Simulation summary

| formula | symmetry | system | functional | result |
|---|---|---|---|---|
| In3Al5P6As2 | R3m | on the lattice of In3Ga5P6As2 | AM05 | computed Eg (direct) 1.129 eV |
| V3Nb3Ge2Si | P-62m | spins ferromagnetic | DFT-PBEsol | net magnetic moment μ 0.30 μ_B/atom |